Calculated properties

compound  symmetry  system  method  remark  result
tetragonal IrFe<sub>3</sub>  No. 123  Ni<sub>Ir</sub> defect, 1 in 8  GGA-PBEsol  -  D(E) averaged from about 0.4 eV below to about 0.4 eV above E<sub>F</sub> 0.901 states/eV per atom; spin polarization ratio near the Fermi energy -7.95 %; total spin magnetic moment of the cell 68.82 μ_B; largest single-site spin moment (m<sub>max</sub>) 2.695 μ_B
tetragonal Co<sub>2</sub>Ge  No. 129  Al<sub>Ge</sub> defect, 1 in 8  GGA-PBEsol  -  D(E) averaged from about 0.4 eV below to about 0.4 eV above E<sub>F</sub> 1.101 states/eV per atom; spin polarization ratio near the Fermi energy -58.71 %; total spin magnetic moment of the cell 15.17 μ_B; largest single-site spin moment (m<sub>max</sub>) 1.061 μ_B
Nb3SeS  Cmcm  -  MS2  -  D(E) averaged from about 0.4 eV below to about 0.4 eV above E<sub>F</sub> 0.520 states/eV per atom
Mg4Pd3  R-3  neutral Mg vacancy (next to 2 Mg and 6 Pd), 28-atom cell  r²SCAN+SOC  -  D(E) averaged from about 0.4 eV below to about 0.4 eV above E<sub>F</sub> 0.376 states/eV per atom
Mn3Co  P63/mmc  Mo substituting for Mn, 1 in 18  HSE  -  D(E) averaged from about 0.4 eV below to about 0.4 eV above E<sub>F</sub> 0.691 states/eV per atom
hexagonal Co<sub>3</sub>CeB<sub>2</sub>  No. 191  neutral V<sub>Ce</sub> defect, 36-atom cell  r²SCAN  doubtful  D(E) averaged from about 0.4 eV below to about 0.4 eV above E<sub>F</sub> 0.698 states/eV per atom
tetragonal Pd<sub>2</sub>Ca<sub>4</sub>N  No. 139  -  HSE  -  D(E) averaged from about 0.4 eV below to about 0.4 eV above E<sub>F</sub> 0.375 states/eV per atom
CrB-type ScSi  No. 63  Pb<sub>Sc</sub> defect, 1 in 14  SG4  -  D(E) averaged from about 0.4 eV below to about 0.4 eV above E<sub>F</sub> 0.535 states/eV per atom
tetragonal AlIr<sub>2</sub>HfSr  No. 119  neutral V<sub>Sr</sub> defect, 25-atom cell  GGA-PBEsol  -  D(E) averaged from about 0.4 eV below to about 0.4 eV above E<sub>F</sub> 0.490 states/eV per atom
orthorhombic AgAu<sub>2</sub>Sr<sub>5</sub>  No. 69  -  SOGGA11  -  D(E) averaged from about 0.4 eV below to about 0.4 eV above E<sub>F</sub> 0.707 states/eV per atom
tetragonal ZnIr<sub>3</sub>V<sub>2</sub>  No. 123  Cu<sub>Zn</sub> defect, 1 in 4  HSEsol  -  D(E) averaged from about 0.4 eV below to about 0.4 eV above E<sub>F</sub> 0.617 states/eV per atom
tetragonal Mo<sub>4</sub>Ta<sub>3</sub>Ti  No. 123  Nb<sub>Ta</sub> defect (site 2 of 3), 1 in 12  r²SCAN+SOC  -  D(E) averaged from about 0.4 eV below to about 0.4 eV above E<sub>F</sub> 0.983 states/eV per atom